a vacuum-separated ZrO<sub>2</sub> (101) slab containing 8 cation planes and constructed from the non-centrosymmetric orthorhombic structure (space group Pca2_1) (c as the polar axis, uptake of 4 H<sub>2</sub>O per surface plus transfer of 1 H⁺ from the positive to the negative surface, cell area 37 Å²) was studied in LDA on r²SCAN+rVV10 geometries (remark: not checked against measurements; some molecules are loosely bound and turn easily; sensitive to the arrangement of H), where its vacuum level offset ΔE<sub>vac</sub> (positive polar face minus negative polar face) equals 1.24 eV. Within LDA on r²SCAN+rVV10 geometries, a vacuum-separated Hf<sub>0.5</sub>Zr<sub>0.5</sub>O<sub>2</sub> (001) slab containing 4 cation planes and constructed from the non-centrosymmetric orthorhombic structure (space group Pca2_1) (polar c axis, layer-by-layer Hf/Zr ordering, coverage of 2 H<sub>2</sub>O on each face with 1 H⁺ relocated from the positive to the negative face, both per 26 Å²) (remark: not checked against measurements; sensitive to the arrangement of H) is found to have a vacuum level offset ΔE<sub>vac</sub> (positive polar face minus negative polar face) of 0.38 eV. a free-standing (001) film of 6 cation layers cut from polar orthorhombic (Pca21) HfO2 (polar axis c, with 2 H2O taken up on each face per 26 Å² cell, faces named by its polarization as cut) was studied in PBEsol on r²SCAN+rVV10 geometries (remark: not checked against measurements; the film left that phase as it relaxed, and what it became depends on the search; sensitive to the arrangement of H), where its vacuum level offset ΔE<sub>vac</sub> (positive polar face minus negative polar face) equals 0.01 eV. the 2-cation-layer free-standing (0001) slab of hexagonal wurtzite ZnO (P63mc) (2×2 surface unit cell (36 Å²) with 2 each of OH⁻ and H⁺ adsorbed on the positive and negative sides, respectively) was studied in PBEsol on r²SCAN+rVV10 geometries (remark: not checked against measurements; sensitive to the arrangement of H), where its vacuum level offset ΔE<sub>vac</sub> (positive polar face minus negative polar face) equals -0.88 eV.